| Crystal | System | Functional | Remark | ²⁵Mg quadrupolar coupling constant C<sub>Q</sub> [MHz] | Voronoi spin population of the atom [electrons] |
|---|---|---|---|---|---|
| magnesium oxide | gallium atom occupying a magnesium lattice site, charge 0, spin 1/2, about Oh symmetry, nucleus: Mg with 6 O at 2.10 Å, 5.95 Å from the atom with the most spin, mean of 12 alike | r2SCAN on HSE06 geometries | this charge is never the stable one | -0.16 | 0.001 |